Computed values

| Compound | Space group | System | Theory | Result |
|---|---|---|---|---|
| HfScN2 | P4/mmm | Ti-on-Hf substitution (Ti_Hf), 1/8 substitution | GGA-PBEsol | energy of substitution 0.35 eV |
| Sn2Zn | I4/mcm | Mg-on-Zn substitution (Mg_Zn), 1/8 substitution | r2SCAN meta-GGA | DOS near EF (about ±0.4 eV) 0.419 states/eV per atom |
| CuIr2Ta | P4/mmm | - | DFT-LDA | DOS near EF (about ±0.4 eV) 0.284 states/eV per atom |
| ScZrTaO6 | P42nm | (100) surface, 9.6 Å film | HISS+SOC | calculated lowest direct bandgap 6.029 eV |